the second transition state in the aqueous cleavage of the In-O bond of In(OH)2(H2O)-OGa(OH)2(H2O) (a cluster model of an oxide of In, Ga, Zn or Sn, such as IGZO or ITO) by HF with H3O⁺, 3 further explicit waters, etchant at 1 mol/L, its parts already together, a path on which the metal first binds the new group; at this point: In-O breaks by B3LYP-D4/C-PCM -> In(central)–O(leaving) bond length 3.001 Å, magnitude of the imaginary frequency ν‡ 108 1/cm
first transition state in the aqueous cleavage of the In-O bond of In(OH)2(H2O)-OSn(OH)3 (a cluster model of an oxide of In, Ga, Zn or Sn, such as IGZO or ITO) by oxalic acid, 3 further explicit waters, etchant at 1 mol/L, a path on which the metal first binds the new group; at this point: In-O forms by B3LYP-D4/C-PCM -> In(central)–O(leaving) bond length 2.175 Å, magnitude of the imaginary frequency ν‡ 91 1/cm, In-O distance (forming bond) 2.836 Å, attack angle relative to the bond to the leaving group 117 degrees
intermediate in the aqueous cleavage of the In-O bond of In(OH)2(H2O)-OGa(OH)2(H2O) (a cluster model of an oxide of In, Ga, Zn or Sn, such as IGZO or ITO) by HCl, 3 further explicit waters, etchant at 1 mol/L, its parts already together, a path on which the metal first binds the new group; at this point: with the bond whole and a new group other than water on the metal by B3LYP-D4/C-PCM -> In(central)–O(leaving) bond length 2.213 Å, In-Cl bond length (entering group) 2.473 Å, entering group–reaction centre–leaving group bond angle 174 degrees
gaseous In(OAc)2⁺, singlet, cation of: bis(acetato)indium by ωB97X-D3(BJ) -> In–O distance (center to ligand) 2.097 Å, smallest angle between two In–O bonds at the same In atom 63 degrees, largest oxygen–indium–oxygen bond angle 137 degrees
gaseous InOF⁺, doublet, cation of: fluorooxoindium by ωB97X-D3(BJ) -> R_In–O 1.927 Å, R_In–F 1.849 Å, angle between the In–F and In–O bonds 180 degrees
gaseous In(OMe)2⁺, singlet, cation of: dimethoxoindium by ωB97X-D3(BJ) -> In–O distance (center to ligand) 1.882 Å, θ_O-In-O 170 degrees
second transition state in the aqueous cleavage of the In-O bond of In(OH)2(H2O)-OIn(OH)2(H2O) (a cluster model of In2O3) by NH2OH (by its O), 3 further explicit waters, etchant at 1 mol/L, a path on which the metal first binds the new group; at this point: H transfer by B3LYP-D4/C-PCM -> In(central)–O(leaving) bond length 2.175 Å, magnitude of the imaginary frequency ν‡ 471 1/cm